one Ti atom on a substrate-free 1T-ZrS2 single layer with an isolated S vacancy in the upper atomic plane of S was studied in rev-vdW-DF2 on r2SCAN+rVV10 geometries (remark: the same calculation in r2SCAN+rVV10 missed its lab check; a lower state that displaces an atom of the sheet isn't counted; a site away from the opening is lower), where its E_ads at the most favorable site, referenced to the isolated atom, positive for binding equals 5.27 eV and its energy of the most strongly bound site measured from the adatom state on the pristine sheet equals -0.10 eV. Within PBEsol on rescaled r2SCAN geometries, the Si_Cu-N_i pair in cubic copper (Fm-3m, no. 225) (supercell of 108 sites, d_pair = 1.73 Å, no host neighbors in common, CN(N–Cu) = 5) (remark: not checked against measurements) is found to have a binding energy of the complex (positive if association is favoured) of 0.391 eV. Within r2SCAN+rVV10, one W atom on free-standing monolayer 1H-MoS2 with O in place of one S of the upper face (remark: this method missed its lab check; the atom pulls one of the sheet's from its place; a lower state that displaces an atom of the sheet isn't counted) is found to have an E_ads at the most favorable site, referenced to the isolated atom, positive for binding of 4.29 eV, an E_f at the lowest-energy site (μ_W = bulk W) of 4.07 eV and an energy of the most strongly bound site measured from the adatom state on the pristine sheet of -2.36 eV. Within RPBE on r2SCAN+rVV10 geometries, one tungsten atom on an unsupported hexagonal BN monolayer with a 21.8° tilt boundary of five- and seven-membered rings, with B-B bonds (remark: the same calculation in r2SCAN+rVV10 missed its lab check) is found to have an E_ads at the most favorable site, referenced to the isolated atom, positive for binding of 0.57 eV, a transition-state energy for penetration relative to the free atom of 0.74 eV, an energy of the most strongly bound site measured from the adatom state on the pristine sheet of -0.68 eV and a transition-state energy for passing through the sheet, relative to an adatom on the pristine sheet of 0.62 eV. Within RPBE-D3(0) on r2SCAN+rVV10 geometries, one H atom on free-standing monolayer h-BN with a divacancy (remark: barely checked against measurements) is found to have a binding energy Eb at the lowest-energy site (with respect to the isolated atom, positive for binding) of 4.41 eV, an energy relative to ½ H2 (at its deepest site) of -2.13 eV and an energy relative to an adatom on the pristine sheet (at its deepest site) of -4.36 eV. a single Ti adatom on free-standing monolayer h-BN with a six-atom ring vacancy was studied in HSE06+rVV10 on r2SCAN+rVV10 geometries (remark: the same calculation in r2SCAN+rVV10 missed its lab check), where its E_ads at the most favorable site, referenced to the isolated atom, positive for binding equals 6.48 eV and its energy of the most strongly bound site measured from the adatom state on the pristine sheet equals -5.78 eV. Within HSE06+rVV10 on r2SCAN+rVV10 geometries, single Pd atom on Se-deficient freestanding monolayer InSe, one Se atom removed from the top surface (remark: the same calculation in r2SCAN+rVV10 missed its lab check) is found to have an E_ads at the most favorable site, referenced to the isolated atom, positive for binding of 4.79 eV and a transition-state energy for penetration relative to the free atom of -2.54 eV. Within HSE06+rVV10 on r2SCAN+rVV10 geometries, single Au adatom on a free-standing pristine 1H-WS2 monolayer (remark: the same calculation in r2SCAN+rVV10 missed its lab check) is found to have an E_ads at the most favorable site, referenced to the isolated atom, positive for binding of 0.73 eV and a transition-state energy for penetration relative to the free atom of 6.15 eV. Within HSE06+rVV10 on r2SCAN+rVV10 geometries, single Mn atom on freestanding monolayer 1H-WS2 with a V_W defect (remark: the same calculation in r2SCAN+rVV10 missed its lab check) is found to have an E_ads at the most favorable site, referenced to the isolated atom, positive for binding of 7.44 eV and an energy of the most strongly bound site measured from the adatom state on the pristine sheet of -7.11 eV. Within RPBE on rescaled r2SCAN geometries, the Cu-S complex (substitutional Cu and off-center substitutional S on two Al sites) in cubic aluminum (Fm-3m, no. 225) (108-site supercell, pair separation 4.34 Å, lattice-site separation 3.99 Å, no common host neighbors, S coordinated by 3 Al) (remark: the same calculation in r2SCAN missed its lab check on indium's pairs in Cu and Ag; takes r2SCAN's k-mesh correction, which is too large for this functional; may include binding to the vacancy beside S; may not be converged with the k-mesh) is found to have a binding energy of the complex (positive if association is favoured) of 0.036 eV. Within RPBE on rescaled r2SCAN geometries, the F_Mo–O_i pair (with F off-center) in cubic molybdenum (Im-3m, no. 229) (supercell: 108 sites, separation: 2.43 Å, shared host neighbors: none, Mo neighbors: 5 for F, 5 for O) (remark: not checked against measurements; may include binding to the vacancy beside F; the interaction reaches far, so further shells and periodic images may matter) is found to have a binding energy of the complex (positive if association is favoured) of 2.461 eV. one Cu atom on free-standing pristine monolayer 1H-WS2 was studied in r2SCAN+rVV10 (remark: this method missed its lab check), where its E_ads at the most favorable site, referenced to the isolated atom, positive for binding equals 1.45 eV, its transition-state energy for penetration relative to the free atom equals 3.02 eV, its E_f at the lowest-energy site (μ_Cu = bulk Cu) equals 2.69 eV and its relative energy of the pass-through transition state (zero: Cu atom in its bulk) equals 7.16 eV.